CoNiCu2 in P-6m2, (11-20) surface, 6.2 Å film by HISS (remark: doubtful: the cells may be in different spin or electronic states, so their differences needn't come from the stated change) => near-Fermi-level density of states (DOS, window half-width ≈ 0.2 eV) 0.273 states/eV per atom, spin polarization around the Fermi energy -13.16 %, largest single-site spin moment (m<sub>max</sub>) 2.010 μB
Ni<sub>3</sub>Cu<sub>4</sub> in C2/m, (100) surface, 16.1-Å-thick slab by r2SCAN meta-GGA => near-Fermi-level density of states (DOS, window half-width ≈ 0.2 eV) 0.737 states/eV per atom, spin polarization around the Fermi energy -50.16 %, largest single-site spin moment (m<sub>max</sub>) 0.800 μB
Ta<sub>4</sub>WRu in P4/mmm by r2SCAN+SOC => near-Fermi-level density of states (DOS, window half-width ≈ 0.2 eV) 0.476 states/eV per atom
Fe<sub>5</sub>Co<sub>2</sub>Pt<sub>2</sub>Ni in P4mm by r2SCAN meta-GGA => near-Fermi-level density of states (DOS, window half-width ≈ 0.2 eV) 0.641 states/eV per atom, spin polarization around the Fermi energy -59.52 %, largest single-site spin moment (m<sub>max</sub>) 3.331 μB
YAu<sub>3</sub>Ga<sub>2</sub> in C2/m, (110) surface, 8.5-Å-thick slab by mBEEF => near-Fermi-level density of states (DOS, window half-width ≈ 0.2 eV) 0.437 states/eV per atom
BaSr<sub>2</sub>Ca<sub>4</sub> in P3m1, (11-20) surface, 6.0-Å-thick slab by AM05 => near-Fermi-level density of states (DOS, window half-width ≈ 0.2 eV) 0.940 states/eV per atom
Mo<sub>2</sub>GaC in R3m, (11-20) surface, 9.0-Å-thick slab by DFT (PBEsol) => near-Fermi-level density of states (DOS, window half-width ≈ 0.2 eV) 0.770 states/eV per atom
Ba4Mg5Y, (110) film, about 12 Å thick (on the ordered crystal's own axes), with Sr for the outermost Ba by DFT (PBEsol) => near-Fermi-level density of states (DOS, window half-width ≈ 0.2 eV) 1.097 states/eV per atom